Crystal  Space group  System  Method  Remark  Result  lab value
Re  P63/mmc  (0001) surface, 15.7 Å film  DFT-PBE  -  mean nearest-neighbour distance 2.695 Å; slab thickness d between the centres of the outermost atoms 13.30 Å; shortest nearest-neighbor distance 2.662 Å  -
InVSe4  Pmn21  two-dimensional (2D) nanosheet, 1 layer  PBE+D3(BJ)  doubtful  E_vac − EF 5.46 eV  -
MoAu5  P-3m1  -  EAM (force field)  -  shear modulus (VRH average) 25.37 GPa; E_Hill 72.16 GPa; highest zone-center phonon frequency of the computed cell 158.4 cm-1; isotropic Poisson ratio (VRH) 0.422; polycrystalline longitudinal sound velocity 3.304 km s⁻¹; polycrystalline transverse sound velocity 1.211 km s⁻¹  -
Pb4Se3S  Pm-3m  -  B3PW91  -  computed E_gap 1.17 eV  -
LiAlBr4  Cmmm  (100) surface, 8.4 Å film  DFT-PBEsol  -  CBM depth below vacuum 4.71 eV  -
Sc2AlAs3(001) surface  Immm  11.5 Å film  DFT (LDA)  -  E_vac − EF 4.27 eV  -
ordered Zr0.5Ti0.5O2  Pc  -  DFT (LDA)  -  mean atomic volume 10.6 Å3/atom  -
ilmenite-type MgGeO3(11-20) surface  -  7.4 Å film  DFT-PBEsol  -  ionization energy 7.04 eV  -
alpha-MgCl2  R-3m  sheet, 1 layer  r2SCAN+D3(BJ)  -  harmonic mean of the directional hole effective masses 0.955 m_0  -
alpha-quartz SiO2(0001) surface  P3121  7.3 Å film  DFT-PBE  -  CBM depth below vacuum 4.92 eV  SiO2 (amorphous): electron affinity 0.9 eV (298 K)
PbS2(100) surface  I4/mcm  12.1 Å film  PET-MAD-S 1.6 (machine-learned potential)  -  surface formation energy 0.39 J m⁻²  -
ScNbS2Se2  P3m1  Cl on the Se site (next to 3 Sc), 12.5% Cl  PBE+D3(BJ)  -  DOS near EF (about ±0.4 eV) 0.613 states/eV per atom  -
Ge(001) surface  -  11.5 Å film, hydrogen-capped  DFT-PBE  -  CBM depth below vacuum 3.93 eV  -
MnP-type PdSi  Pnma  Ga on the Si site, 12.5% Ga  DFT-PBEsol  -  DOS near EF (about ±0.4 eV) 0.263 states/eV per atom  -
Na2HCl  R-3m  Te substituting for Cl, under -0.8% of biaxial strain in the (0001) plane ({111} on the underlying cubic axes), 1 in 7  DFT-PBEsol  -  ΔE_sub 4.15 eV  -
ordered Hf0.5Zr0.5Au2(100) surface  C2/m  17.4 Å film  DFT-PBEsol  -  mean nearest-neighbour distance 2.867 Å; slab thickness d between the centres of the outermost atoms 15.97 Å; shortest nearest-neighbor distance 2.824 Å  -
Ba2IrO4  I4/mmm  -  DFT-r2SCAN  -  DOS near EF (about ±0.2 eV) 0.496 states/eV per atom  -
β-ZrI2  -  two-dimensional (2D) nanosheet, 2 layers  rev-vdW-DF2  doubtful: the result may have an error that comes from the set-up or the analysis  ionization energy 4.23 eV  -
PbSnTe3  R3m  -  PET-OMAD-S (machine-learned potential)  -  E_f -0.20 eV/atom  -
ordered Mg0.5Zn0.5O  Pmc21  -  DFT-PBEsol  -  computed E_gap 2.02 eV  Mg0.5Zn0.5O (alloy): band gap 4.5 eV (film)
Cd2HgSeTe2  P3m1  neutral Hg antisite on the Se site, 24-atom cell, from the pure elements  SCAN  doubtful: it includes the strain energy of another functional's geometry  E_f 2.67 eV  -
AlVC2  R3m  neutral native Al interstitial, 28-atom cell  DFT-PBEsol  doubtful: the moment doesn't fit the electron count, so bands are partly filled on this k-mesh  computed largest spacing between adjacent energy levels near the Fermi level 0.946 eV; computed E_LUMO − E_HOMO 0.000 eV  -
LiFeP  P4/nmm  Sb on the P site, 1 in 8  DFT-PBEsol  doubtful  DOS near EF (about ±0.4 eV) 0.515 states/eV per atom  -
ordered W0.5Mo0.5(010) surface  Imma  4.4 Å film  PET-OMat-S (machine-learned potential)  -  surface formation energy 2.85 J m⁻²  -
In2AlGa3N6  P1  -  PBE0@PBE  -  computed E_gap 3.15 eV  -
Si3GeO8  C2  neutral Si vacancy (site 2 of 2), 24-atom cell  PBE+D3(BJ)  -  total magnetization of the cell 4 μ_B; largest local magnetic moment (spin contribution) 0.932 μ_B  -
In5AlAs4P2  Pmm2  Si on the In site (site 2 of 3), 1 in 10  r2SCAN+rVV10  doubtful: it includes the strain energy of another functional's geometry  ΔE_sub 1.38 eV  -
BaNa9(11-20) surface  P-6m2  5.8 Å film  DFT-PBE  -  surface formation energy 0.22 J m⁻²  -
face-centered cubic Li(110) surface  -  6.1 Å film  DFT-PBEsol  -  E_vac − EF 3.05 eV  Li (phase not stated): work function 2.9 eV (polycrystal, not well substantiated, field emission)
CaRh2O4  Fd-3m  -  DFT-HSE06  -  computed E_gap 3.14 eV  -
PtNi3  -  (111) film, about 8 Å thick  DFT-r2SCAN  -  total magnetic moment per atom 0.75 μB/atom  -
RuIr3O8  Cmmm  In on the Ir site (site 1 of 2), 1 in 6  DFT-r2SCAN  -  DOS near EF (about ±0.4 eV) 0.474 states/eV per atom  -